Simulation summary

When the (111) surface of PdSnSe2 [Pmn21] is calculated with r²SCAN+rVV10, the surface energy σ is 0.59 J/m2. We ran HSE on chalcopyrite copper indium sulfide [I-42d] and found that its calculated E_gap is 1.22 eV. As measured, CuInS2 (I-42d) has a band gap of 1.53 eV (bulk).